First-principles data

| formula | space group | case | functional | work function Φ [eV] |
|---|---|---|---|---|
| (001) orthorhombic Ti-Ir-Rh compound Ti$_2$IrRh surface | Cmcm, no. 63 | d$_{slab}$ = 8.5 Å | BEEF-vdW | 4.59 |